compound, case, theory, shortest nonbonded C···Mo distance between adsorbate C and surface Mo [Å]
"benzene adsorbed on Mo(110), with half a layer of O in threefold hollows (2×1)", "molecular adsorption, coverage 0.89 nm⁻²", r2SCAN+rVV10, 3.24